Simulation summary

ωB97M-V/SMD//B3LYP-D4 predicts that the second transition state in the aqueous cleavage of the Hf-N bond of Hf(OH)3-NHHf(OH)3 (a cluster model of the oxidised surface of a nitride of Hf) by HF2⁻ (3 further explicit waters, etchant at 1 mol/L, a path on which the metal first binds the new group; at this point: Hf-N breaks) has a Wiberg bond order between the central Hf and the leaving N of 0.07, a q_IAO(central Hf) of 1.79 e and a leaving N atom charge (IAO) of -0.97 e.